DFT results

Compound & Symmetry & Case & Theory & Lowest zone-centre optic mode frequency (negative when imaginary) [cm⁻¹] \\
\hline
SiGe4C & P3m1 & at 3 GPa & PET-OMat-S (machine-learned potential) & 60.08 \\
YCuSTe & No. 166 & - & BEEF-vdW & 15.51 \\